Simulation summary

r²SCAN gives Y2SiP in Cmcm a ⟨ε2^inter⟩ (800–2500 nm) of 13.

r²SCAN predicts that Mg4Co7Sb6 in Im-3m has a Fermi-level density of states g(EF) in the presence of SOC of 0.25 per eV per atom.

r²SCAN+U predicts that RbCr(C2O4)2·2H2O in C2/m has an electron effective mass along b of 6.0 mₑ, an electron effective mass along [100] of 15 mₑ and an electron effective mass along the c axis of 23 mₑ.

r²SCAN+rVV10 predicts that Cu2ScSb2O4Se2 in I4/mmm has a mean Bader charge on copper atoms of 0.40 e, a mean Bader charge on scandium atoms of 2.15 e, a mean Bader charge on antimony atoms of 1.88 e, a mean Bader charge on oxygen atoms of -1.33 e and a mean Bader charge on selenium atoms of -0.68 e.

r²SCAN predicts that Au9ZnIn2 in P-1 has a ρλ along the worst axis of 15.4 ×10⁻¹⁶ Ω m².

r²SCAN+U predicts that Ti5TaO12 in C2/m has an E_hull of 10 meV per atom, a density ρ of 5.26 g/cm³ and a ΔHf (incl. SOC) of -3.270 eV atom⁻¹.

HSE06 predicts that Ca2FeAuN in P4/mmm has a calculated band gap of 0.00 eV.

HSE06 predicts that YPuO4 in P4/mmm has a calculated band gap of 1.53 eV.

r²SCAN predicts that MgZr6Te2 in P-62m has a Fermi-level density of states g(EF) in the presence of SOC of 0.41 per eV per atom.

HSE06 gives Ni2Pd3O8 in C2/m a magnitude of the largest Ni magnetic moment within atomic spheres of 1.67 μ_B.

r²SCAN gives Sc2RhGa in P4/mmm a n(Ga 4p) per atom summed over filled states of 2.5 and an occupied Ga 4p band center relative to the Fermi level of -2.53 eV.

r²SCAN gives HfTaC in Pnma a ρλ along the worst axis of 25.9 ×10⁻¹⁶ Ω m².

r²SCAN+rVV10 predicts that RbMg(NH)(NH2) in Pnma has an electric field gradient (EFG) Vzz at rubidium nuclei of -5.96 ×10²¹ V/m², a quadrupole asymmetry parameter for rubidium of 0.19, a magnitude of the Rb quadrupole coupling constant of 19.2 MHz, a highest zero-field quadrupole resonance frequency of the Rb nuclei of 9.68 MHz, an electric field gradient (EFG) Vzz at magnesium nuclei of 1.37 ×10²¹ V/m² and a quadrupole asymmetry parameter for magnesium of 0.44.

HSE06 predicts that Ba4BiTe2Cl in I4/mmm has a calculated minimum vertical gap between the valence and conduction bands of 1.01 eV, a calculated band gap with SOC of 0.54 eV and a calculated smallest direct gap including spin–orbit coupling (SOC) of 0.55 eV.

r²SCAN predicts that Ti2CuAl in P4/mmm has a Drude plasma energy ħΩ_p of 3.34 eV, an RMS Fermi velocity of 3.51 ×10⁵ m/s, a ρλ of 16.8 ×10⁻¹⁶ Ω m², a minimum unscreened plasma frequency of 2.96 eV, a max. plasma freq. of 3.51 eV and a product of bulk resistivity and mean free path (ρ0λ) along the optimal axis of 15.5 ×10⁻¹⁶ Ω m².

r²SCAN gives Pd2CuSb in Fm-3m a calculated band gap of 0.00 eV.